DFT results

1. W native oxide, modeled as a-WO3 with 4.1 OH/nm², reaction O-H* + Ru(cymene)(chd) → O-Ru(chd)(cymene·H)* (Ru(cymene)(chd) = (1,3-cyclohexadiene)(p-cymene)ruthenium), in-plane cell area 1.46 nm²: r²SCAN+rVV10 (remark: one patch of a glass that a learned potential made) length of the new H-C bond in the product 1.09 Å, length of the new Ru-O bond in the product 2.12 Å
2. a-Si3N4 substrate with 4.3 NH2 and 4.3 NH per nm² after the Mo(cht)(CO)3 precursor has reacted to give surface-bound Mo(cht)(CO)2 and free CO, reaction Mo(cht)(CO)2* + H2 → MoH(CO)2(cht·H)*, in-plane cell area 1.16 nm²: r²SCAN+rVV10 (remark: its edge-sharing tetrahedra may be unusually reactive; one patch of a glass that a learned potential made; the slab has a lower form) length of the new H-C bond in the product 1.14 Å, length of the new Mo-H bond in the product 1.78 Å
3. a-Ta2O5 (4.7 OH/nm²), reaction O-H* + Ru(tmm)(CO)3 → O-Ru(CO)3(tmm·H)* (Ru(tmm)(CO)3 = tricarbonyl(trimethylenemethane)ruthenium), in-plane cell area 1.27 nm²: r²SCAN+rVV10 (remark: one patch of a glass that a learned potential made; the slab has a lower form) length of the new H-C bond in the product 1.09 Å, length of the new Ru-O bond in the product 2.18 Å
4. SiOCH, modeled as methylated amorphous SiO2 with 2.8 Si-CH3 and 1.4 OH per nm², reaction O-H* + IMe → O* and (IMe·H)* (IMe = 1,3-dimethylimidazol-2-ylidene), in-plane cell area 1.45 nm²: r²SCAN+rVV10 (remark: one patch of a glass that a learned potential made; the slab may have a lower form) length of the new H-C bond in the product 1.12 Å